| crystal | space group | system | method | remark | WF [eV] |
|---|---|---|---|---|---|
| WNi8(001) surface | I4/mmm | 3.5 Å film | DFT (r2SCAN) | - | 5.0 |
| Bi2Pd | Fm-3m | (110) surface, 14.3 Å film | hybrid DFT (HSE06) | - | 4.3 |
| rammelsbergite (NiAs2) | - | (100) face, 11.8 Å film | DFT-PBEsol | - | 4.8 |
| Ni3Si(100) surface | I4/mmm | 7.0 Å film | hybrid DFT (HSE06) | - | 4.7 |
| La6PSb5(010) surface | C2/m | 13.5 Å film | DFT (LDA) | - | 3.9 |
| HfNb2Sn(100) surface | P2_1/m | 4.2 Å film | DFT-PBEsol | - | 4.1 |
| Ag2SiTe3 | Imm2 | (010) surface, 12.9 Å film | DFT (r2SCAN) | - | 4.8 |
| Ti3SiO | Cmcm | (110) surface, 6.0 Å film | DFT-PBEsol | - | 3.6 |
| TaOsSb(110) surface | F-43m | 6.5 Å film | DFT (r2SCAN) | - | 4.3 |
| In6GaBi2 | - | (001) slab, about 8 Å thick (on the ordered crystal's own axes), with Sn for the outermost In | DFT (r2SCAN) | - | 3.9 |
| BaPdSiGe2 | I4mm | (100) surface, 4.5 Å film | DFT (r2SCAN) | - | 3.5 |
| Ca2Pt2In(100) surface | C2/c | 9.7 Å film | DFT-PBEsol | - | 3.3 |
| CuO2Br | - | (11-20) slab, about 9 Å thick (on the ordered crystal's own axes) | DFT (r2SCAN) | doubtful | 6.0 |
| Ca2Cu3Ge(10-10) surface | P6_3/mmc | 13.8 Å film | DFT (r2SCAN) | - | 2.6 |
| Sc4AsTe4(010) surface | C2/m | 6.0 Å film | r2SCAN+SOC | - | 4.1 |
| Zr2Al3 | Fdd2 | (100) surface, 9.6 Å film | N12 | - | 3.7 |
| Y6GaTe5(010) surface | C2/m | 12.8 Å film | DFT-PBEsol | - | 3.1 |
| Ta2WTiC4 | - | (100) slab, about 9 Å thick | hybrid DFT (HSE06) | - | 3.6 |
| Ag2Cu5 | I4/mmm | (100) surface, 5.5 Å film | DFT (r2SCAN) | - | 4.4 |
| Sc2RuGeSi | C2/m | (010) surface, 6.1 Å film | DFT (r2SCAN) | - | 4.0 |
| Sc3Ru2Ni(110) surface | P4/mmm | 4.5 Å film | hybrid DFT (HSE06) | - | 3.9 |
| Sr2Ca6Ir | Fm-3m | (111) surface, 13.0 Å film | hybrid DFT (HSE06) | - | 2.7 |
| NbNi(110) surface | P4/mmm | 9.6 Å film | DFT-PBEsol | - | 4.2 |
| NaPdTl2F6(100) surface | I4/mmm | 11.9 Å film | BEEF-vdW | - | 5.8 |
| Ba2Cu2BiS5 | C2/m | (010) surface, 4.0 Å film | r2SCAN+D3(BJ)-ATM | - | 4.3 |
| Y2CuAs2(11-20) surface | P6_3/mmc | 6.1 Å film | SOGGA | - | 3.5 |
| WIrRh(010) surface | P2_1/m | 6.5 Å film | DFT-PBEsol | - | 5.1 |
| TaRh2Al | I4/mmm | (100) surface, 6.1 Å film | DFT-PBEsol | - | 4.7 |
| BaSrRhGe | R3m | (11-20) surface, 8.6 Å film | DFT (r2SCAN) | - | 2.7 |
| Y5HfN6(010) surface | C2/m | 5.1 Å film | HSE12s | - | 2.2 |
| V8Pt(101) surface | I4/mmm | 11.4 Å film | hybrid DFT (HSE06) | - | 3.8 |
| La4YCu5(110) surface | P4/mmm | 7.5 Å film | hybrid DFT (HSE06) | doubtful: the cells may differ in a second way, such as a distortion that only some of them made, so their differences needn't come from the stated change | 2.9 |